Computed values

We ran PBEsol on HfZn (space group No. 63) and found that its net moment is 0.0 μB per atom.
We ran PBEsol on Ge7O16Zr (space group No. 5) and found that its net moment is 0.0 μB per atom.
When MgRh2Sn2 (space group P-3m1) is calculated with HSE06, the net moment is 0.0 μB per atom.
We ran r2SCAN on Cs2Hf2O6Pb (space group No. 4) and found that its net moment is 0.0 μB per atom.